DFT results

SrMg4Ga (Cmcm) by r²SCAN → reflectance (450 nm) 71 %, reflectance (550 nm) 69 %, reflectance (633 nm) 64 %, reflectance (650 nm) 63 %
Mg2Au6Zn (P42/mnm) by r²SCAN → reflectance (450 nm) 68 %, reflectance (550 nm) 79 %, reflectance (633 nm) 82 %, reflectance (650 nm) 83 %
PtNi2Ge4 (#166) by r²SCAN → reflectance (450 nm) 57 %, reflectance (550 nm) 51 %, reflectance (633 nm) 52 %, reflectance (650 nm) 53 %
Mg7Ga2Al2 (C2/m) by r²SCAN → reflectance (450 nm) 83 %, reflectance (550 nm) 83 %, reflectance (633 nm) 83 %, reflectance (650 nm) 83 %